Simulation summary

* Y2Fe9Al8 (R-3m): r²SCAN average Bader charge of Y 1.57 e, average Bader charge of Fe -1.16 e, average Bader charge of Al 0.91 e
* Mg2ZrPt9 (P4/mmm): r²SCAN average Bader charge of Mg 1.66 e, average Bader charge of Zr 1.95 e, average Bader charge of Pt -0.59 e
* TiNb2Mo (P4/mmm): r²SCAN average Bader charge of Ti 0.80 e, average Bader charge of Nb -0.06 e, average Bader charge of Mo -0.69 e
* Cr3O(PO4)3 (P21/m): r²SCAN+U average Bader charge of Cr 2.08 e, average Bader charge of P 3.90 e, average Bader charge of O -1.38 e
* Ag3SnTe4 (I-42m): r²SCAN+rVV10 average Bader charge of Ag 0.13 e, average Bader charge of Sn 0.79 e, average Bader charge of Te -0.29 e
* TiTaAlC (P-3m1): r²SCAN average Bader charge of Ti 1.45 e, average Bader charge of Ta 0.98 e, average Bader charge of Al -0.40 e, average Bader charge of C -2.02 e
* BaGe2Te4 (I4/m): r²SCAN+rVV10 average Bader charge of Ba 1.48 e, average Bader charge of Ge 0.36 e, average Bader charge of Te -0.55 e
* CsAu3Ga2 (Pnma): r²SCAN average Bader charge of Cs 0.74 e, average Bader charge of Au -0.63 e, average Bader charge of Ga 0.57 e